## Hg2MgSTe2 [P3m1, trigonal], (11-20) slab, film 4.5 angstroms in thickness
PBEsol results
surface energy: 0.2 J/m2

## MoSSe [P-3m1, trigonal], nanosheet, N = 2 layers
PET-OMat-S+D3(BJ) (machine-learned potential) results
cleavage energy: 0.5 J/m2

## intermetallic TaWMo [Fmm2, orthorhombic], (010) slab, film 6.9 angstroms in thickness
PBE results
surface energy: 2.9 J/m2

## In2GaAlP4 [P3m1]
PBE results
calculated widest gap near the Fermi level: 0.675 eV
calculated gap between filled and empty levels: 0.675 eV
measured: Al0.25Ga0.25In0.5P (alloy, F-43m): band gap 2.25 eV (disordered alloy, at direct-indirect crossover composition)

## NbAs2 [C2/m], (100) surface, 4.1 Å film
PBEsol results
work function: 5.0 eV

## intermetallic TaMo [Cmmm, orthorhombic], (010) slab, film 11.6 angstroms in thickness
EAM (force field) results
surface energy: 2.2 J/m2

## In2GaSe3 (indium gallium selenide) [P1, triclinic]
r²SCAN+D3(BJ) results
hole mass (harmonic mean over directions): 0.255 m_e

## GaIn3Se2S2 [P3m1, trigonal], point defect Zn_Ga, -3% biaxial strain in the (0001) plane, 1/4 doping
MACE-MPA-0+D3(BJ) (machine-learned potential) results
substitution energy: 0.7 eV

## In5AlSb6 (indium aluminum antimonide) [Pmm2, orthorhombic], point defect O_i^0, 24-atom host supercell, chemical potentials taken from the elemental phases
PBEsol results
formation energy: -2.1 eV

## TiMoN2 (titanium molybdenum nitride) [P-3m1, trigonal]
LDA results
volume: 9 Å³/atom

## stishovite (SiO2) [P42/mnm], (100) surface, 6.3 Å film
PBE results
surface energy: 1.0 J/m2
measured: SiO2 (phase not stated): mean surface energy 0.307 J/m² (silica)

## WNb2CN2 [Amm2, orthorhombic]
PET-OMat-S (machine-learned potential) results
formation energy: -0.7 eV/atom